PtAl2 (Fm-3m), fluorite-type structure, in compression along [100], other stresses relaxed by DFT-r2SCAN → distance between the Al-Al neighbours that the load stretches most (at 10% compressive strain) 3.061 Å